Simulation summary

Task: estimate the AM05 result for a nitrogen atom occupying an oxygen lattice site (N_O) (next to 2 Nb and 1 Ti) in TiNbO4 [Imm2, orthorhombic] (doped with 12.5% nitrogen) (remark: doubtful).
Answer: density of states within about 0.4 eV of the Fermi energy 0.294 states/eV per atom